Calculated properties

- SiO2 (amorphous, surface OH: 4.1 nm⁻²), band of the symmetric C-H stretch of CH3 bonded to O (3 modes per cell) at the reacting site before the step O-H* + O-Hf(OMe)3* → (O)2Hf(OMe)2* + MeOH (earlier: Hf(OMe)4 monomer binds at O-H and loses OMe as MeOH), 1.5 nm² cell: GGA-PBEsol (remark: not checked against measurements; one small patch, and a learned potential made the glass; rough, from few k-points) infrared intensity (per cell, summed over both in-plane directions) 150 km/mol
- Si(110) slab with H atoms on the remaining surface sites, band of the Si-H stretch of SiH bonded to Ge and two Si (one mode per cell) beside the reacting site before the step Si2H6(g) → Si2H5* + H* (at two bonded surface atoms (bare Si and bare Ge)), 1.3 nm² cell: rev-vdW-DF2 (remark: not checked against measurements) infrared intensity (per cell, field normal to the surface) 10 km/mol